DFT results

Within rVV10, a neutral arsenic-on-sulfur antisite defect (6-fold site) in Bi4As2S3 (P-3m1) (36-atom cell, chemical potentials of the pure elements) is found to have an E_f of 1.63 eV.

Within LDA, a neutral oxygen interstitial in ZnYAsO (R-3m) (32-atom cell, chemical potentials of the pure elements) (remark: doubtful: it includes the strain energy of another functional's geometry) is found to have an E_f of -2.96 eV.

Within r2SCAN-L, a neutral rhodium vacancy defect in RhLa2Si3 (P6/mmm) (24-atom cell, chemical potentials of the pure elements) (remark: doubtful: it includes the strain energy of another functional's geometry) is found to have an E_f of 2.05 eV.

A neutral iron vacancy defect in Ir2FeMg (Fm-3m) (32-atom cell, chemical potentials of the pure elements) was studied in r2SCAN, where its E_f equals 3.83 eV.

Within r2SCAN, a neutral Sb-on-Al antisite (site 4 of 5) in InAl5P5Sb (Cm) (36-atom cell, from the pure elements) is found to have an E_f of 2.56 eV.

A neutral silicon interstitial in PdPt3Ca2Si4 (C222) (30-atom cell, chemical potentials of the pure elements) was studied in r2SCAN+SOC (remark: doubtful: it includes the strain energy of another functional's geometry), where its E_f equals 2.25 eV.

Within PBEsol, a neutral selenium-on-arsenic antisite defect in Y6SiAs2Se3 (C2/m) (36-atom cell, chemical potentials of the pure elements) is found to have an E_f of -0.57 eV.

Within HSE06, a neutral hydrogen vacancy defect in Ba4N2HBr (R-3m) (32-atom cell, chemical potentials of the pure elements) is found to have an E_f of 1.00 eV.

Within r2SCAN, a neutral antimony vacancy defect in TaTi2Sb (P42/mmc) (32-atom cell, chemical potentials of the pure elements) is found to have an E_f of 4.89 eV.

Within MACE-MPA-0 (machine-learned potential), a neutral B-on-Ir antisite in Ba2Ir2BGe2 (C2/m) (28-atom cell, from the pure elements) is found to have an E_f of 2.30 eV.

A neutral hydrogen interstitial defect in In2Sc2La2O (I4/mmm) (35-atom cell, chemical potentials of the pure elements) was studied in LDA (remark: doubtful: it includes the strain energy of another functional's geometry), where its E_f equals -0.96 eV.

A neutral sulfur vacancy defect (site 2 of 2) in Cu2SrGeS4 (P3221) (24-atom cell, chemical potentials of the pure elements) was studied in mBEEF (remark: doubtful: it includes the strain energy of another functional's geometry), where its E_f equals 2.00 eV.

A neutral yttrium-on-scandium antisite defect (site 1 of 4) in AlSc4YN6 (Pm) (24-atom cell, chemical potentials of the pure elements) was studied in PBEsol, where its E_f equals 1.30 eV.

A neutral Sn interstitial in Sn2Pt2S3Se5 (P3m1) (48-atom cell, from the pure elements) was studied in MS-PBEl (remark: doubtful: it includes the strain energy of another functional's geometry), where its E_f equals 1.20 eV.

Within PBEsol, a neutral zinc vacancy defect (12-fold site) in Zn5Ag2Ni (I4/mmm) (32-atom cell, chemical potentials of the pure elements) is found to have an E_f of 0.17 eV.

Within r2SCAN, a neutral aluminum-on-arsenic antisite defect (next to 1 Al and 3 Ga) in Al2Ga2N3As (P1) (32-atom cell, chemical potentials of the pure elements) is found to have an E_f of 2.78 eV.